CaCo2Si2(100) (I4/mmm, tetragonal), 7.7 Å thick
functional: r2SCAN
E_surf: 1.98 J/m²

SrMg2Au4Al(10-10) (R-3m, rhombohedral), 5.2 Å thick
functional: MACE-MPA-0 (machine-learned potential)
E_surf: 0.66 J/m²

La4YSn3(101) (I4/mcm, tetragonal), 11.1 Å thick
functional: HSE06
remark: doubtful: it includes the strain energy of another functional's geometry
E_surf: 0.89 J/m²

TiRh3(111) (Pm-3m, cubic), 8.8 Å thick
functional: HSE06
remark: doubtful: it includes the strain energy of another functional's geometry
E_surf: 2.34 J/m²

Ta3Al2(100) (P4/mbm, tetragonal), 10.4 Å thick
functional: HISS+SOC
remark: doubtful: it includes the strain energy of another functional's geometry
E_surf: 3.17 J/m²

Pt5NiGe3(010) (Amm2, orthorhombic), 5.8 Å thick
functional: HSE06
remark: doubtful: it includes the strain energy of another functional's geometry
E_surf: 1.40 J/m²

AuAg5 (P4/mmm), (110) surface, 4.1 Å film
functional: HISS
remark: doubtful: it includes the strain energy of another functional's geometry
E_surf: 0.92 J/m²

NaAlSi(100) (P4/nmm, tetragonal), 8.2 Å thick
functional: r2SCAN
E_surf: 0.70 J/m²

Mg8Bi(100) (I4/mmm, tetragonal), 14.6 Å thick
functional: r2SCAN+SOC
remark: doubtful: it includes the strain energy of another functional's geometry
E_surf: 0.75 J/m²

NbTi2C3(10-10) (P-3m1, trigonal), 13.3 Å thick
functional: LDA
remark: doubtful: it includes the strain energy of another functional's geometry
E_surf: 4.20 J/m²

TiAgCuAl(110) (P4mm, tetragonal), 8.0 Å thick
functional: PBEsol
E_surf: 1.66 J/m²

MoPt2(001) (Immm, orthorhombic), 8.3 Å thick
functional: EAM (force field)
E_surf: 2.27 J/m²